Computed values

| Crystal | Symmetry | System | Method | Theoretical widest gap in the density of states around E$_{F}$ [eV] | Theoretical E$_{LUMO}$ − E$_{HOMO}$ [eV] |
|---|---|---|---|---|---|
| MoSeTe | P$\bar{6}$m2, No. 187 | neutral Mo-on-Te antisite defect, 24 atoms per supercell | r²SCAN+rVV10 | 0.314 | 0.000 |